Calculated properties

Compound  Case  Method  Remark  log10 of the prefactor of the reaction from the adsorbed state in s⁻¹ at 250 °C  log10(k/s⁻¹) from the adsorbed state at 250 °C
methyl-functionalized amorphous SiO2 (model of SiOCH) with 2.8 Si-CH3/nm² and 1.4 OH/nm²  reaction O-[C4H12NSi]* + CoCp2 → O-Co(C5H5)* + [C4H12NSi]C5H5 (CoCp2 = bis(cyclopentadienyl)cobalt) at a full inhibitor layer of bis(dimethylamino)dimethylsilane (bound by SiMe2(NMe2)2 + H* → SiC4H12N* + C2H7N; 0.7 per nm²), lateral cell area 1.45 nm², under 10 Pa of gas  transition-state theory on r2SCAN+rVV10  not checked against measurements; from a constrained structure, not a true saddle; one patch of a glass that a learned potential made; the slab may have a lower form; with estimated vibrations  12.1  -29.5
amorphous Si3N4 with 4.3 NH2 and 4.3 NH per nm²  reaction [C5H7O2]* + HfCp2Me2 → Me* + [C5H7O2]Hf(C5H5)2Me (HfCp2Me2 = bis(cyclopentadienyl)dimethylhafnium) at a full inhibitor layer of acetylacetone (enol) (bound by Hacac + NH2* → C5H7O2* + NH3; 3.4 per nm²), less one molecule per cell,, 1.16 nm² cell, gas at 10 Pa  transition-state theory on r2SCAN+rVV10  not checked against measurements; from a constrained structure, not a true saddle; its edge-sharing tetrahedra may be unusually reactive; one patch of a glass that a learned potential made; the slab has a lower form; with estimated vibrations  10.9  -31.9